Task: estimate the r²SCAN result for LiPuAs2 (space group Pm, monoclinic).
Answer: As–As nearest-neighbor distance 2.59 Å, Li–As nearest-neighbor distance 2.60 Å and Pu–As nearest-neighbor distance 3.00 Å

Q: What does r2SCAN+rVV10 give for SrUP2S8 (space group P42/mbc, tetragonal)?
A: The P–S nearest-neighbor distance is 2.00 Å, the U–S nearest-neighbor distance is 2.76 Å and the Sr–S nearest-neighbor distance is 3.08 Å.